{"compound": "Fe4Sr2Ba2O11", "space_group": "Cmmm, #65", "method": "r²SCAN+U", "bulk modulus [GPa]": 138}
{"compound": "MnZnN", "space_group": "Cm, #8", "method": "r²SCAN + SOC", "magnetic anisotropy constant [MJ/m³]": 0.54, "magnetic anisotropy energy [meV per magnetic atom]": 0.12}
{"compound": "BaMg9Au3", "space_group": "C2/m", "method": "DFT-r2SCAN", "mean Bader charge (Ba) [e]": 0.98, "mean Bader charge (Mg) [e]": 1.04, "mean Bader charge (Au) [e]": -3.34}
{"compound": "Na3Sr3AlP4", "space_group": "P63mc", "method": "r²SCAN+rVV10", "calculated band gap [eV]": 1.40}
{"compound": "Al2NiHf", "space_group": "Cmcm, #63", "method": "DFT-r2SCAN", "elastic constant (C44) [GPa]": 75.4, "elastic constant (C55) [GPa]": 139, "elastic constant (C66) [GPa]": 86.8}
{"compound": "Ga3Mo4Zr2C3", "space_group": "C2/c, #15", "method": "DFT-r2SCAN", "volume [Å³/atom]": 14.1}
{"compound": "Ba2SnSb2", "space_group": "Immm", "method": "r²SCAN+rVV10", "calculated band gap with spin-orbit coupling [eV]": 0.00}
{"compound": "strontium gadolinium tantalate (Sr2GdTaO6)", "space_group": "P21/c, #14", "method": "DFT-r2SCAN", "electrons per atom (filled shells, O 2p)": 5.0, "band centre from the valence band top (filled shells, O 2p) [eV]": -1.73}